{"compound": "HfO2(-111) (monoclinic, clean surface)", "system": "C atom (bonded to H, 2 C and Mg; one of 3 alike) of intact adsorbed MgCp2, surface concentration Γ = 0.76 nm⁻²", "method": "r²SCAN on r²SCAN+rVV10 geometries", "remark": "partly dissociated, with a bond stretched by over 18%", "net Bader charge of the carbon atom in the ground state [e]": -0.25, "atoms-in-molecules (AIM) charge on C with the core vacancy present and its charge counted [e]": -1.32, "number of electrons gained by the adsorbate on core-hole formation from Bader analysis, which overestimates the charge transfer": 0.20, "initial-state C 1s CLS range over like atoms (max − min) [eV]": 0.07}